Calculated properties

Q: What does r2SCAN+rVV10 give for the band of the Si-H stretch of SiH bonded to three Si (one mode per cell) at the reacting site after the step Si2H6(g) → Si2H5* + H* (at two bonded surface atoms (bare Si and bare Si)) on otherwise H-covered Si(110) (1.3 nm² cell) (remark: the product may have lower forms)?
A: The harm. freq. is 2141 1/cm, the Morse-estimated fundamental ν01 is 2062 1/cm and the harmonic vibrational frequency upon H-to-D isotopic substitution is 1540 1/cm.